At the GGA-PBEsol level, Co₂CuSn₄ (space group R3̄m, No. 166) shows a second-order elastic constant C33 of 180.7 GPa, a second-order elastic constant C44 of 64.55 GPa, a VRH Poisson's ratio of 0.306, a polycrystalline longitudinal sound velocity of 4.533 km/s, a transverse elastic wave velocity in the polycrystal of 2.398 km/s and a θ_D from elastic constants of 304.1 K. According to GGA-PBEsol, Ba₂NiO₄ (space group I4/mmm, No. 139) has a second-order elastic constant C33 of 165.3 GPa, a second-order elastic constant C44 of 36.75 GPa and a VRH Poisson's ratio of 0.298. At the GGA-PBEsol level, MgCdTe₂ (space group I4̄2d, No. 122) shows a second-order elastic constant C33 of 49.26 GPa, a second-order elastic constant C44 of 17.77 GPa, a VRH Poisson's ratio of 0.352, a polycrystalline longitudinal sound velocity of 3.390 km/s, a transverse elastic wave velocity in the polycrystal of 1.621 km/s and a θ_D from elastic constants of 167.9 K. At the GGA-PBEsol level, Ba₅Mg₄In₄ (space group C2/m, No. 12) (remark: doubtful: it relaxed to a cell whose proportions differ from the given one's by over 8%) shows a second-order elastic constant C33 of 46.12 GPa, a second-order elastic constant C44 of 16.78 GPa and a VRH Poisson's ratio of 0.370. At the GGA-PBEsol level, Pt₅Pd₃ (space group P4/mmm, No. 123) shows a second-order elastic constant C33 of 318.1 GPa, a second-order elastic constant C44 of 82.33 GPa, a VRH Poisson's ratio of 0.378, a polycrystalline longitudinal sound velocity of 4.388 km/s, a transverse elastic wave velocity in the polycrystal of 1.944 km/s and a θ_D from elastic constants of 266.0 K. At the GGA-PBEsol level, MoAl (space group P4/nmm, No. 129) shows a second-order elastic constant C33 of 260.4 GPa, a second-order elastic constant C44 of 132.1 GPa, a VRH Poisson's ratio of 0.248, a polycrystalline longitudinal sound velocity of 6.839 km/s, a transverse elastic wave velocity in the polycrystal of 3.960 km/s and a θ_D from elastic constants of 530.0 K. According to GGA-PBEsol, MgRu₂Ge₂ (space group I4/mmm, No. 139) has a second-order elastic constant C33 of 207.0 GPa, a second-order elastic constant C44 of 21.23 GPa, a VRH Poisson's ratio of 0.387, a polycrystalline longitudinal sound velocity of 5.032 km/s, a transverse elastic wave velocity in the polycrystal of 2.163 km/s and a θ_D from elastic constants of 284.2 K. According to GGA-PBEsol, RuSn₂ (space group I4/mcm, No. 140) has a second-order elastic constant C33 of 223.5 GPa, a second-order elastic constant C44 of 66.08 GPa, a VRH Poisson's ratio of 0.282, a polycrystalline longitudinal sound velocity of 4.853 km/s, a transverse elastic wave velocity in the polycrystal of 2.674 km/s and a θ_D from elastic constants of 331.1 K. According to GGA-PBEsol, LaRu₂Si₂N (space group I4/mmm, No. 139) has a second-order elastic constant C33 of 278.1 GPa, a second-order elastic constant C44 of 63.01 GPa and a VRH Poisson's ratio of 0.344. At the HSE level, NaBaNb₂O₆ (space group P4/mmm, No. 123) shows a second-order elastic constant C33 of 393.0 GPa, a second-order elastic constant C44 of 91.00 GPa and a VRH Poisson's ratio of 0.263. At the GGA-PBEsol level, Cr₂NbMoN₄ (space group P3m1, No. 156) shows a second-order elastic constant C33 of 820.2 GPa, a second-order elastic constant C44 of 230.8 GPa, a VRH Poisson's ratio of 0.235, a polycrystalline longitudinal sound velocity of 9.138 km/s, a transverse elastic wave velocity in the polycrystal of 5.376 km/s and a θ_D from elastic constants of 851.0 K. At the GGA-PBEsol level, RhAu₂Zn₃ (space group P4/mmm, No. 123) shows a second-order elastic constant C33 of 173.3 GPa, a second-order elastic constant C44 of 63.16 GPa, a VRH Poisson's ratio of 0.375, a polycrystalline longitudinal sound velocity of 4.022 km/s, a transverse elastic wave velocity in the polycrystal of 1.797 km/s and a θ_D from elastic constants of 247.1 K. According to GGA-PBEsol, LaRh₂Si₂N (space group I4/mmm, No. 139) has a second-order elastic constant C33 of 344.1 GPa, a second-order elastic constant C44 of 69.32 GPa, a VRH Poisson's ratio of 0.313, a polycrystalline longitudinal sound velocity of 6.182 km/s, a transverse elastic wave velocity in the polycrystal of 3.227 km/s and a θ_D from elastic constants of 430.1 K. According to r²SCAN, HfVTa2Ge2 (space group I4mm) has a second-order elastic constant C33 of 324.8 GPa, a second-order elastic constant C44 of 35.50 GPa and a VRH Poisson's ratio of 0.365. According to GGA-PBEsol, ZrAuIn (space group P6₃mc, No. 186) has a second-order elastic constant C33 of 128.7 GPa, a second-order elastic constant C44 of 59.40 GPa, a VRH Poisson's ratio of 0.294, a polycrystalline longitudinal sound velocity of 4.115 km/s, a transverse elastic wave velocity in the polycrystal of 2.224 km/s and a θ_D from elastic constants of 270.5 K. At the GGA-PBEsol level, CaY₂Pd (space group P4/mmm, No. 123) shows a second-order elastic constant C33 of 58.83 GPa, a second-order elastic constant C44 of 19.68 GPa, a VRH Poisson's ratio of 0.309, a polycrystalline longitudinal sound velocity of 3.844 km/s, a transverse elastic wave velocity in the polycrystal of 2.021 km/s and a θ_D from elastic constants of 220.9 K.